Relaxed structures from a DFT study of C on Se's site in Zn4SeS3 (P-43m)

They can include metastable forms and reference structures, such as a clean host or a free molecule. Learned potentials proposed many of the starting structures, and made any amorphous part.

A periodic cell (CS18Se5Zn24, charge -2), relaxed in r2SCAN:
48
Lattice="-5.4591 -5.4591 5.4591 -5.4591 5.4591 5.4591 -5.4591 0 -10.9182" pbc="T T T"
Zn -6.906 1.44 -6.881
S -8.227 -2.76 -5.459
Se -5.466 0.014 -5.467
S -8.226 2.769 -5.478
Zn -9.808 -4.309 -4.339
Zn -6.886 -1.427 -4.101
Zn -9.522 1.436 -4.066
Zn -12.347 -1.398 -4.027
S -10.914 -2.762 -2.766
S -10.932 2.764 -2.769
S -8.19 -0.011 -2.736
S -2.692 0.011 -2.693
Zn -12.345 1.445 -1.451
Zn -6.886 -4.09 -1.435
Zn -9.549 -1.432 -1.43
Zn -4.027 -1.405 -1.398
Zn -6.859 1.39 -1.397
Zn -9.528 4.06 -1.44
Zn -15.255 -1.116 -1.118
S -8.187 -2.735 -0.004
Se -10.93 0.006 -0.022
Se -5.445 0.006 0.016
S -8.187 2.737 -0.002
Zn -1.127 -1.111 1.117
Zn -9.491 -4.087 1.429
Zn -12.35 -1.403 1.394
Zn -6.826 -1.433 1.426
Zn -9.516 1.389 1.393
Zn -4.03 1.446 1.446
Zn -6.846 4.06 1.436
S -10.914 -2.73 2.731
S -13.684 0.011 2.686
S -8.184 -0.012 2.732
S -2.694 -0.01 2.693
S -10.921 2.728 2.722
S -5.461 -2.762 2.76
S -5.441 2.764 2.764
Zn -4.029 -1.399 4.024
Zn -9.491 -1.427 4.097
Zn -6.854 1.437 4.063
Zn -6.581 -4.318 4.335
C -5.46 -5.445 5.458
S -8.148 -2.759 5.453
Se -10.909 0.015 5.462
Se -5.459 -0.006 5.456
S -8.151 2.768 5.472
Zn -9.47 1.441 6.88
S -8.222 -0.01 8.22

A periodic cell (CS18Se5Zn24, atomic moments summing to 1.3 μB), relaxed in r2SCAN with forces of up to 0.20 eV/Å left:
48
Lattice="-5.4591 -5.4591 5.4591 -5.4591 5.4591 5.4591 -5.4591 0 -10.9182" pbc="T T T"
Zn -6.866 1.429 -6.874
S -8.2 -2.781 -5.498
Se -5.473 -0.001 -5.455
S -8.193 2.779 -5.471
Zn -9.6 -4.303 -4.326
Zn -6.885 -1.427 -4.076
Zn -9.521 1.436 -4.077
Zn -12.32 -1.416 -4.045
S -10.934 2.86 -2.855
S -10.885 -2.84 -2.843
S -8.197 0.001 -2.75
S -13.648 0.015 -2.719
S -2.708 -0.006 -2.671
S -5.45 2.719 -2.724
Zn -9.518 -1.459 -1.463
Zn -12.277 1.465 -1.493
Zn -6.877 -4.076 -1.427
Zn -4.092 -1.397 -1.389
Zn -6.867 1.385 -1.387
Zn -9.527 4.072 -1.424
Zn -15.041 -1.1 -1.138
Se -10.9 0 -0.072
S -8.188 -2.748 -0.002
S -8.187 2.75 -0.001
Se -5.477 0 0.064
Zn -1.332 -1.097 1.139
Zn -9.501 -4.079 1.421
Zn -12.285 -1.396 1.387
Zn -9.51 1.382 1.382
Zn -6.848 4.075 1.422
Zn -6.857 -1.458 1.46
Zn -4.101 1.467 1.485
S -13.67 -0.006 2.667
S -8.179 0.002 2.745
S -2.727 0.015 2.712
S -10.925 2.719 2.718
S -5.491 -2.841 2.84
S -5.441 2.858 2.848
Zn -4.057 -1.418 4.04
Zn -9.495 -1.424 4.072
Zn -6.856 1.435 4.072
Zn -6.782 -4.304 4.331
C -5.457 5.428 5.448
S -8.179 -2.775 5.491
Se -10.904 0.005 5.45
Se -5.458 -0.004 5.456
S -8.177 2.782 5.468
Zn -9.51 1.432 6.873

A periodic cell (CS18Se5Zn24, charge +2), relaxed in r2SCAN with forces of up to 0.11 eV/Å left:
48
Lattice="-5.4591 -5.4591 5.4591 -5.4591 5.4591 5.4591 -5.4591 0 -10.9182" pbc="T T T"
Zn -9.255 3.804 -7.08
Zn -6.927 1.2 -6.909
Zn -9.647 -1.56 -6.664
S -8.083 -2.779 -5.464
Se -5.371 0.013 -5.512
S -8.102 2.698 -5.488
Se -10.979 -0.054 -5.338
Zn -6.745 -1.378 -4.096
Zn -9.569 1.475 -4.057
Zn -9.121 -4.055 -3.942
S -11.306 -3.523 -3.548
S -10.945 2.968 -2.939
S -8.11 0.06 -2.818
S -2.637 0.012 -2.689
S -13.618 0.049 -2.643
Zn -12.132 1.555 -1.539
Zn -9.508 4.012 -1.456
Zn -4.032 -1.378 -1.415
Zn -6.794 1.438 -1.411
Zn -9.026 -1.067 -1.096
Se -10.847 0.033 -0.088
S -8.082 -2.814 -0.021
Se -5.485 -0.027 0.001
S -8.15 2.733 -0.029
Zn -1.752 -0.791 1.161
Zn -12.185 -1.427 1.319
Zn -9.428 -4.11 1.403
Zn -6.799 -1.461 1.419
Zn -9.444 1.407 1.402
Zn -6.876 4.092 1.364
Zn -4.331 1.292 1.665
S -10.839 -2.77 2.675
S -5.417 -2.799 2.734
S -13.481 -0.098 2.749
S -8.103 -0.014 2.741
S -10.851 2.73 2.71
S -5.579 2.81 2.864
S -3.025 -0.095 2.964
Zn -9.531 -1.374 3.904
Zn -6.516 -4.259 4.047
Zn -12.136 1.342 4.057
Zn -6.883 1.397 4.195
Se -10.757 -0.073 5.497
S -8.155 2.841 5.495
S -8.207 -3.098 5.779
C -6.761 -4.324 6.001
Zn -9.418 1.451 6.847
Zn -7.01 -1.383 6.856

A periodic cell (CS18Se5Zn24, charge +2, atomic moments summing to 1.2 μB), relaxed in r2SCAN with forces of up to 0.16 eV/Å left:
48
Lattice="-5.4591 -5.4591 5.4591 -5.4591 5.4591 5.4591 -5.4591 0 -10.9182" pbc="T T T"
Zn -7.027 1.142 -6.778
S -8.102 -2.751 -5.524
Se -5.384 0.009 -5.481
S -8.143 2.722 -5.486
Se -10.912 -0.039 -5.414
C -11.354 -4.667 -4.655
Zn -9.225 -4.314 -4.326
Zn -6.77 -1.414 -4.078
Zn -9.534 1.419 -4.056
S -11.312 -3.459 -3.449
S -10.878 2.88 -2.853
S -8.11 0.045 -2.795
S -13.619 0.027 -2.733
S -2.65 0.015 -2.6
Zn -12.198 1.49 -1.527
Zn -6.797 -4.04 -1.442
Zn -4.035 -1.394 -1.362
Zn -6.795 1.435 -1.381
Zn -9.458 4.056 -1.424
Zn -9.056 -1.076 -1.082
Se -10.874 0.036 -0.078
S -8.125 -2.787 0.039
Se -5.516 -0.071 0.034
S -8.146 2.757 -0.003
Zn -12.203 -1.421 1.35
Zn -1.338 -1.09 1.339
Zn -9.464 1.428 1.403
Zn -4.208 1.385 1.422
Zn -6.868 4.142 1.402
Zn -9.452 -4.092 1.48
Zn -6.83 -1.471 1.535
S -10.888 -2.738 2.698
S -13.555 -0.05 2.679
S -10.863 2.744 2.723
S -2.92 -0.07 2.753
S -8.16 0.027 2.753
S -5.524 2.769 2.778
S -5.509 -2.878 2.877
Zn -9.579 -1.331 3.996
Zn -4.139 -1.504 4.095
Zn -6.88 1.407 4.148
Zn -6.83 -4.141 4.386
S -8.404 -2.736 5.425
Se -10.891 0.052 5.469
S -8.109 2.834 5.53
Zn -7.088 -1.331 6.638
Zn -9.514 1.482 6.864
Zn -9.255 -1.655 9.237

A periodic cell (CS18Se5Zn24, charge +4), relaxed in r2SCAN with forces of up to 0.11 eV/Å left:
48
Lattice="-5.4591 -5.4591 5.4591 -5.4591 5.4591 5.4591 -5.4591 0 -10.9182" pbc="T T T"
Zn -9.261 3.789 -7.072
Zn -9.613 -1.523 -6.755
Zn -7.155 1.051 -6.519
Se -5.349 0.009 -5.494
S -8.071 -2.674 -5.448
Se -10.925 -0.038 -5.37
S -8.181 2.733 -5.398
Zn -9.131 -4.117 -4.117
Zn -6.691 -1.39 -4.019
Zn -9.526 1.376 -4.008
S -11.36 -3.437 -3.881
Zn -12.565 3.792 -3.767
S -2.671 -0.073 -2.783
S -8.081 0.025 -2.782
S -10.852 2.765 -2.729
S -13.73 0.162 -2.504
Zn -4.006 -1.406 -1.411
Zn -6.771 1.429 -1.422
Zn -9.434 4.053 -1.401
Zn -12.155 1.463 -1.314
Zn -9.033 -1.09 -1.081
S -8.137 2.696 -0.05
S -8.05 -2.803 -0.011
Se -10.839 -0.041 -0.01
Se -5.405 -0.018 -0.04
Zn -6.835 4.018 1.308
Zn -9.426 -4.058 1.379
Zn -12.19 -1.438 1.403
Zn -6.771 -1.423 1.385
Zn -9.429 1.404 1.395
Zn -4.265 1.252 1.579
S -10.825 -2.777 2.689
S -5.416 -2.782 2.712
S -13.551 -0.055 2.715
S -8.075 -0.006 2.703
S -10.817 2.702 2.727
S -2.841 -0.087 2.814
S -5.5 2.754 2.8
Zn -6.722 -4.268 3.836
Zn -9.541 -1.311 3.849
Zn -12.174 1.36 4.028
Zn -6.838 1.352 4.119
Se -10.816 -0.078 5.448
S -8.14 2.733 5.461
C -6.865 -3.611 5.674
S -8.291 -2.619 5.74
Zn -9.513 1.403 6.795
Zn -7.042 -1.038 6.971

A periodic cell (CS18Se5Zn24, charge -1, atomic moments summing to 0.6 μB), relaxed in r2SCAN:
48
Lattice="-5.4591 -5.4591 5.4591 -5.4591 5.4591 5.4591 -5.4591 0 -10.9182" pbc="T T T"
Zn -6.907 1.459 -6.846
Se -5.496 -0.004 -5.453
S -8.247 2.828 -5.49
S -8.254 -2.818 -5.448
Zn -9.704 -4.434 -4.227
Zn -12.314 -1.433 -4.061
Zn -6.916 -1.446 -4.091
Zn -9.528 1.458 -4.083
S -10.902 -2.814 -2.788
S -8.208 0.003 -2.752
S -10.941 2.828 -2.806
S -2.733 -0.022 -2.734
S -5.447 2.721 -2.723
Zn -12.307 1.471 -1.454
Zn -6.865 -4.077 -1.402
Zn -9.544 -1.439 -1.449
Zn -4.065 -1.411 -1.395
Zn -6.867 1.377 -1.4
Zn -9.536 4.054 -1.405
S -8.189 -2.729 -0.002
Se -10.913 0.003 -0.039
Se -5.463 -0.002 0.032
S -8.188 2.729 -0.002
Zn -1.229 -0.986 1.223
Zn -9.512 -4.076 1.401
Zn -12.312 -1.408 1.39
Zn -6.833 -1.442 1.447
Zn -9.51 1.378 1.398
Zn -4.076 1.47 1.449
Zn -6.839 4.057 1.4
S -13.643 -0.021 2.731
S -8.169 0.002 2.749
S -2.748 0.028 2.741
S -10.93 2.72 2.719
S -5.475 -2.817 2.786
S -5.435 2.827 2.797
Zn -4.056 -1.435 4.05
Zn -9.463 -1.446 4.089
Zn -6.848 1.459 4.076
Zn -6.687 -4.434 4.239
S -8.126 -2.817 5.446
Se -10.877 -0.002 5.448
C -5.451 -5.448 5.451
Se -5.455 0.002 5.452
S -8.125 2.83 5.484
Zn -9.468 1.461 6.845
S -8.165 0.025 8.166
Zn -9.686 -0.989 9.687

A periodic cell (CS18Se5Zn24, charge +1, atomic moments summing to 0.6 μB), relaxed in r2SCAN:
48
Lattice="-5.4591 -5.4591 5.4591 -5.4591 5.4591 5.4591 -5.4591 0 -10.9182" pbc="T T T"
Zn -6.807 1.209 -6.853
Zn -9.725 4.173 -6.589
S -8.098 -2.689 -5.603
S -8.169 2.656 -5.567
Se -10.852 -0.014 -5.484
Se -5.492 -0.037 -5.268
Zn -9.618 -4.231 -4.961
Zn -6.909 -1.486 -3.975
Zn -9.483 1.396 -4.039
Zn -3.988 1.345 -3.913
S -10.874 2.851 -2.877
S -8.205 -0.032 -2.7
S -5.483 2.711 -2.691
S -8.803 -4.833 -2.59
S -10.304 -3.322 -2.595
S -2.658 -0.007 -2.601
Zn -12.259 1.476 -1.61
Zn -4.072 -1.411 -1.383
Zn -6.915 -3.955 -1.277
Zn -9.389 -1.455 -1.305
Zn -6.901 1.372 -1.346
Zn -9.669 4.099 -1.334
Se -10.928 0.013 -0.1
Se -5.457 0.014 0.041
S -8.227 2.779 -0.026
S -8.159 -2.693 0.202
Zn -11.98 -1.775 1.021
Zn -9.523 1.403 1.394
Zn -6.881 4.069 1.442
Zn -6.787 -1.358 1.531
Zn -4.078 1.459 1.455
S -2.63 0.005 2.588
S -8.197 0.045 2.746
S -5.473 -2.766 2.831
S -10.945 2.676 2.77
S -5.455 2.786 2.776
Zn -3.982 -1.361 3.918
Zn -9.542 -1.357 4.027
Zn -6.855 1.443 4.062
Zn -6.689 -4.222 4.388
S -8.224 -2.733 5.432
Se -10.971 -0.003 5.443
C -5.475 5.393 5.353
S -8.207 2.715 5.464
Zn -6.7 4.246 6.439
Zn -7.223 -1.04 6.525
Zn -9.577 1.444 6.878
S -8.258 0.009 8.229

A periodic cell (CS18Se5Zn24, charge +3, atomic moments summing to 0.5 μB), relaxed in r2SCAN with forces of up to 0.10 eV/Å left:
48
Lattice="-5.4591 -5.4591 5.4591 -5.4591 5.4591 5.4591 -5.4591 0 -10.9182" pbc="T T T"
Zn -9.263 3.792 -7.088
Zn -6.956 1.19 -6.914
S -8.097 -2.706 -5.451
Se -5.384 0.038 -5.542
S -8.095 2.689 -5.506
Se -10.91 -0.027 -5.389
Zn -6.715 -1.371 -4.08
Zn -9.471 1.402 -4.093
Zn -9.185 -3.999 -3.978
Zn -12.4 -1.097 -3.915
S -11.378 -3.364 -3.594
S -8.074 0.044 -2.804
S -10.843 2.78 -2.789
S -2.668 -0.022 -2.736
S -13.705 0.15 -2.541
Zn -4.028 -1.391 -1.421
Zn -6.771 1.438 -1.418
Zn -12.164 1.478 -1.356
Zn -9.443 4.063 -1.399
Zn -9.021 -1.075 -1.103
S -8.068 -2.808 -0.032
Se -10.836 -0.027 -0.037
Se -5.451 -0.035 -0.024
S -8.143 2.707 -0.032
Zn -6.853 4.055 1.344
Zn -9.448 -4.068 1.372
Zn -12.191 -1.455 1.358
Zn -6.785 -1.459 1.406
Zn -9.436 1.392 1.408
Zn -4.275 1.304 1.545
Zn -1.679 -1.652 1.648
S -10.818 -2.76 2.7
S -5.441 -2.822 2.73
S -13.545 -0.067 2.688
S -8.102 -0.04 2.717
S -10.839 2.719 2.7
S -2.914 -0.133 2.784
S -5.544 2.763 2.83
Zn -6.687 -4.271 3.993
Zn -9.447 -1.42 3.968
Zn -12.176 1.349 4.01
Zn -6.859 1.333 4.12
Zn -4.168 -1.537 4.161
Se -10.827 -0.091 5.431
S -8.183 2.712 5.44
S -8.289 -2.665 5.835
C -6.841 -3.716 5.857
Zn -9.534 1.381 6.803

A periodic cell (CS36Se11Zn48, charge -2), relaxed in r2SCAN:
96
Lattice="5.4591 10.9182 5.4591 5.4591 5.4591 -10.9182 -5.4591 10.9182 -5.4591" pbc="T T T"
Zn 1.115 17.517 -15.26
S 2.69 16.408 -13.685
Zn 1.399 14.985 -12.371
Zn 4.023 17.759 -12.352
Se -0.002 10.929 -10.922
Se 5.452 10.916 -10.922
S 2.72 13.661 -10.925
Se 0.002 16.392 -10.936
S 2.727 19.113 -10.918
Zn 4.049 9.487 -9.519
Zn 1.393 12.329 -9.518
Zn -1.397 14.998 -9.53
Zn 4.059 14.978 -9.531
Zn 1.397 17.779 -9.521
Zn 4.065 20.45 -9.522
S 2.765 5.462 -8.222
S -0.005 8.203 -8.187
S 5.471 8.168 -8.221
S -2.765 10.921 -8.154
S 2.73 10.933 -8.187
S -0.002 13.665 -8.185
S 5.463 13.662 -8.188
S 2.739 16.389 -8.184
S 5.465 19.114 -8.187
S 2.738 21.858 -8.19
S 5.444 24.612 -8.229
Zn 4.053 6.876 -6.9
Zn 1.388 9.537 -6.857
Zn 6.841 9.496 -6.892
Zn -1.445 12.334 -6.862
Zn 4.065 12.33 -6.859
Zn 1.394 14.997 -6.855
Zn 6.911 14.984 -6.863
Zn 4.092 23.288 -6.883
Zn 4.078 17.789 -6.836
Zn 6.894 20.42 -6.83
Zn 1.415 20.462 -6.85
S 2.732 2.745 -5.464
Se -0.004 5.47 -5.461
S 2.731 8.208 -5.458
Se -0.018 10.931 -5.456
Se 5.477 10.933 -5.463
S 2.733 13.666 -5.454
Se 5.479 16.382 -5.453
S 8.222 19.081 -5.472
S -2.764 13.63 -5.447
S 8.229 13.693 -5.447
Se -0.005 16.391 -5.442
S 2.732 19.121 -5.445
Zn 9.797 15.27 -4.337
Zn 1.399 6.87 -4.064
Zn -1.454 9.527 -4.059
Zn 4.064 9.539 -4.064
Zn 1.395 12.32 -4.063
Zn 6.898 12.361 -4.089
Zn -1.434 14.955 -4.077
Zn 4.069 15.002 -4.045
Zn 1.37 17.821 -4.022
Zn 6.894 17.796 -4.05
Zn 4.038 20.485 -4.021
S 2.731 5.474 -2.728
S -0.007 8.202 -2.739
S 5.465 8.208 -2.725
S 2.733 10.93 -2.721
S -0.001 13.652 -2.732
S 5.474 13.662 -2.727
S 2.728 16.399 -2.721
S 0.013 19.152 -2.69
Zn 1.396 4.029 -1.41
Zn -1.405 6.859 -1.405
Zn 4.059 6.871 -1.394
Zn 1.387 9.519 -1.401
Zn 4.081 12.329 -1.382
Zn 1.395 14.988 -1.396
Zn 6.897 15.025 -1.422
Zn -1.402 17.825 -1.403
Zn 4.035 17.828 -1.366
Zn 1.124 20.728 -1.12
C 0.001 0.008 0.001
S 2.73 8.203 0.003
Se -0.004 10.937 -0.003
Se 5.464 10.922 0.018
S 2.733 13.656 0.005
Se 0 16.398 -0.001
S 2.688 19.153 -0.015
Zn 1.4 6.855 1.4
Zn 1.43 12.298 1.429
Zn 6.868 12.337 1.433
Zn 4.09 14.961 1.435
Zn 1.398 17.826 1.399
Zn 4.057 9.524 1.45
S 2.732 5.466 2.732
S 2.725 16.383 2.725
S 2.765 10.944 2.764
S 5.446 13.62 2.762
Zn 4.34 12.047 4.34

A periodic cell (CS36Se11Zn48, atomic moments summing to 1.3 μB), relaxed in r2SCAN with forces of up to 0.18 eV/Å left:
96
Lattice="5.4591 10.9182 5.4591 5.4591 5.4591 -10.9182 -5.4591 10.9182 -5.4591" pbc="T T T"
Zn 1.387 14.974 -12.351
S 2.717 13.652 -10.939
Se 0 16.381 -10.934
Se 5.456 16.394 -10.918
S 2.708 19.105 -10.938
Se 5.451 21.855 -10.912
Zn 4.069 9.486 -9.535
Zn 1.403 12.32 -9.523
Zn -1.397 14.989 -9.526
Zn 4.045 14.98 -9.535
Zn 1.395 17.775 -9.515
Zn 6.872 17.782 -9.498
Zn 4.045 20.435 -9.537
Zn 6.844 23.275 -9.511
S 5.489 8.083 -8.3
S 5.418 24.687 -8.302
S -0.023 8.218 -8.157
S 2.74 10.908 -8.211
S 5.441 13.647 -8.2
S 0.023 13.679 -8.188
S 2.731 16.389 -8.182
S 8.202 16.384 -8.152
S 5.451 19.116 -8.186
S 8.178 21.846 -8.195
S 2.737 21.863 -8.204
S -2.755 10.94 -8.127
Zn 4.068 6.86 -6.894
Zn 1.414 9.536 -6.853
Zn 6.839 9.466 -6.932
Zn 4.048 12.314 -6.862
Zn -1.374 12.353 -6.87
Zn 6.833 14.978 -6.88
Zn 6.863 20.432 -6.85
Zn 1.405 20.469 -6.857
Zn 4.077 23.306 -6.916
Zn 1.401 15.013 -6.833
Zn 4.049 17.802 -6.838
Zn 9.585 17.524 -6.606
S 2.731 2.74 -5.463
S 2.747 8.186 -5.473
Se 0.007 10.934 -5.458
Se 5.486 10.912 -5.496
S -2.753 13.609 -5.465
S 2.736 13.661 -5.455
S 8.211 13.707 -5.479
Se 5.457 16.397 -5.452
S 8.192 19.073 -5.462
Se 5.437 21.867 -5.474
Se 0.003 5.441 -5.441
S -2.745 8.24 -5.439
Se 0.005 16.409 -5.4
S 2.716 19.138 -5.436
Zn -4.134 12.068 -4.306
Zn 9.593 15.252 -4.334
Zn 1.422 6.85 -4.059
Zn 4.08 9.53 -4.071
Zn 1.416 12.321 -4.05
Zn 6.885 12.343 -4.09
Zn -1.426 14.96 -4.064
Zn -1.367 9.515 -4.041
Zn 4.053 15.009 -4.047
Zn 6.83 17.815 -4.033
Zn 1.384 17.859 -3.981
Zn 4.038 20.472 -4.031
S -2.748 10.915 -2.77
S 8.204 16.39 -2.782
S 2.737 5.452 -2.712
S 0.032 8.19 -2.721
S 5.466 8.201 -2.722
S 2.754 10.923 -2.725
S 0 13.65 -2.73
S 5.466 13.655 -2.748
S -2.723 16.386 -2.727
S 2.72 16.405 -2.705
S 0.032 19.231 -2.605
Zn 1.385 4.033 -1.413
Zn -1.396 6.858 -1.413
Zn 4.077 6.861 -1.381
Zn 1.418 9.535 -1.382
Zn -1.421 12.317 -1.424
Zn 4.08 12.328 -1.386
Zn 1.394 14.986 -1.381
Zn 6.869 14.981 -1.427
Zn -1.391 17.814 -1.404
Zn 4.045 17.795 -1.357
Zn 1.321 20.709 -1.108
C -0.005 0.029 -0.013
Se 0.003 5.458 -0.006
S 2.751 8.2 0.02
Se 5.468 10.932 0.024
S 2.74 13.654 0.013
Zn 1.404 6.86 1.399
Zn 4.073 9.524 1.441
Zn 6.863 12.337 1.43
Zn 4.076 14.935 1.459
S 5.423 13.552 2.827

A periodic cell (CS36Se11Zn48, charge +2, atomic moments summing to 1.2 μB), relaxed in r2SCAN:
96
Lattice="5.4591 10.9182 5.4591 5.4591 5.4591 -10.9182 -5.4591 10.9182 -5.4591" pbc="T T T"
Zn 4.048 12.291 -12.305
Zn 1.386 14.948 -12.338
Zn 4.084 23.295 -12.264
Zn 1.774 20.766 -11.998
Se -0.017 16.377 -10.962
Se 5.468 10.886 -10.891
S 2.73 13.652 -10.932
S 2.738 19.052 -10.909
Se 5.437 21.826 -10.908
C 4.991 6.254 -10.118
Zn 3.814 9.603 -9.738
Zn 1.388 12.327 -9.557
Zn 6.829 12.353 -9.5
Zn -1.419 14.97 -9.536
Zn 4.043 14.992 -9.519
Zn 1.34 17.764 -9.506
Zn 6.891 17.753 -9.45
Zn 4.052 20.43 -9.49
Zn 6.798 23.236 -9.496
S 5.028 7.464 -8.907
S 5.404 24.677 -8.266
S 2.711 10.907 -8.2
S -2.75 10.962 -8.176
S 0.008 13.656 -8.226
S 5.458 13.68 -8.183
S 2.692 16.377 -8.208
S 5.408 19.073 -8.206
S 8.14 21.848 -8.173
S 2.7 21.855 -8.212
S 8.269 16.403 -8.064
Zn 1.374 9.5 -6.88
Zn -1.323 12.325 -6.882
Zn 4.052 12.341 -6.903
Zn 1.391 14.971 -6.874
Zn 4.002 17.772 -6.865
Zn 1.375 20.446 -6.868
Zn 6.726 20.475 -6.924
Zn 4 23.308 -6.912
Zn 3.806 6.634 -6.783
Zn 6.858 14.999 -6.838
Zn 9.549 17.749 -6.569
S 2.722 8.187 -5.483
Se 0.013 10.903 -5.461
Se 5.448 10.944 -5.471
S -2.692 13.636 -5.497
S 2.714 13.629 -5.482
Se -0.014 16.361 -5.467
Se 5.381 16.354 -5.479
S 2.694 19.114 -5.461
S 7.963 19.115 -5.506
Se 5.392 21.9 -5.495
S -2.749 8.194 -5.418
S 8.261 13.766 -5.428
Zn -3.791 12.082 -4.28
Zn 1.395 6.831 -4.062
Zn 4.062 9.498 -4.059
Zn 1.414 12.3 -4.069
Zn 6.872 12.398 -4.061
Zn 4.012 14.965 -4.061
Zn 9.546 15.27 -4.09
Zn 1.389 17.744 -4.076
Zn 6.678 17.785 -4.054
Zn 4.03 20.466 -4.103
Zn -1.319 9.473 -4.046
Zn -1.36 14.95 -4.043
S -2.679 16.426 -2.752
S 2.724 5.445 -2.727
S 0.018 8.144 -2.703
S 5.436 8.183 -2.722
S -2.677 10.864 -2.732
S 2.716 10.884 -2.742
S 0.02 13.628 -2.726
S 5.383 13.612 -2.741
S 7.949 16.322 -2.728
S 2.699 16.368 -2.713
S -0.008 19.121 -2.73
S 5.366 19.133 -2.706
Zn 1.661 20.188 -1.647
Zn 1.388 4.045 -1.421
Zn 4.036 6.856 -1.384
Zn 1.397 9.501 -1.389
Zn -1.334 12.299 -1.393
Zn 4.012 12.286 -1.389
Zn 6.718 14.9 -1.358
Zn 1.394 14.956 -1.371
Zn 4.039 17.73 -1.371
S 2.725 8.193 0.033
Se 0.033 10.908 0.034
Se 5.435 10.913 0
S 2.715 13.622 0.032
S 8.133 13.65 0.015
Se 5.4 16.342 0.065
Zn 4.028 9.561 1.418
Zn 6.789 12.325 1.407
Zn 4.007 14.922 1.482
S 5.412 13.572 2.85

A periodic cell (CS36Se11Zn48, charge +4), relaxed in r2SCAN:
96
Lattice="5.4591 10.9182 5.4591 5.4591 5.4591 -10.9182 -5.4591 10.9182 -5.4591" pbc="T T T"
S 0.007 13.655 -13.614
S 2.723 16.367 -13.613
Zn 4.042 12.356 -12.274
Zn 1.374 14.986 -12.265
Zn 1.79 20.787 -11.968
Se 0.035 10.912 -10.865
Se 5.459 10.929 -10.886
S -2.705 13.649 -10.903
S 2.722 13.683 -10.893
Se -0.001 16.421 -10.9
Se 5.457 16.373 -10.909
S 2.753 19.076 -10.881
Se 5.449 21.82 -10.898
C 4.032 7.35 -10.702
S 2.59 8.316 -10.642
Zn 3.832 9.973 -9.483
Zn 1.373 12.414 -9.494
Zn 6.842 12.38 -9.493
Zn -1.419 15.007 -9.48
Zn 4.052 15.021 -9.493
Zn 1.373 17.815 -9.452
Zn 4.081 20.42 -9.472
Zn 6.819 23.21 -9.511
S 4.983 7.524 -9.331
S -2.732 10.955 -8.166
S -0.009 13.709 -8.175
S 5.463 13.696 -8.166
S 2.716 16.404 -8.178
S 5.456 19.06 -8.182
S 2.738 21.84 -8.186
S -0.076 8.24 -8.087
S 2.624 11.078 -8.002
Zn 6.71 20.569 -7.044
Zn -1.333 12.331 -6.877
Zn 1.408 20.452 -6.852
Zn 1.339 9.547 -6.774
Zn 4.077 12.456 -6.786
Zn 1.406 15.016 -6.833
Zn 6.861 15.009 -6.838
Zn 4.016 17.79 -6.829
Zn 4.055 23.196 -6.817
Zn 3.666 6.557 -6.525
Se 5.413 10.907 -5.47
S 8.177 13.644 -5.463
S -2.668 13.706 -5.512
Se 5.431 16.382 -5.457
Se -0.011 5.467 -5.403
S -2.763 8.218 -5.384
S 2.676 8.227 -5.398
Se -0.029 10.955 -5.402
S 2.71 13.703 -5.406
Se 0.007 16.411 -5.441
S 2.72 19.131 -5.436
Zn -3.708 12.307 -4.127
Zn 4.042 20.437 -4.063
Zn 1.352 6.873 -3.979
Zn -1.365 9.518 -4.018
Zn 4.072 9.509 -3.993
Zn 1.413 12.335 -4.034
Zn 6.81 12.289 -4.035
Zn -1.317 15.002 -4.033
Zn 4.034 15.005 -4.012
Zn 1.417 17.773 -4.049
Zn 9.218 14.677 -3.754
Zn 6.585 17.665 -3.848
S -2.693 16.422 -2.753
S -2.711 5.482 -2.718
S 2.709 5.479 -2.698
S -0.023 8.203 -2.678
S 5.452 8.2 -2.686
S 2.718 10.913 -2.728
S 5.415 13.621 -2.732
S 0.011 13.661 -2.706
S 8.044 16.305 -2.675
S 2.725 16.413 -2.684
S -0.016 19.14 -2.72
Zn 1.68 20.173 -1.654
Zn 1.379 4.069 -1.417
Zn 4.053 6.866 -1.37
Zn 1.407 9.537 -1.386
Zn -1.348 12.336 -1.384
Zn 4.022 12.3 -1.397
Zn 1.41 14.993 -1.385
Zn -1.348 17.787 -1.376
Zn 6.72 14.859 -1.301
Zn 4.023 17.759 -1.309
S 2.713 8.189 0.008
Se 5.461 10.929 -0.017
S 2.729 13.652 0.003
Zn 4.065 9.519 1.333
Zn 6.876 12.3 1.342
Zn 1.402 12.325 1.36
Zn 4.029 14.97 1.393
S 2.737 10.888 2.703
S 5.501 13.646 2.683
Zn 4.181 12.187 3.81
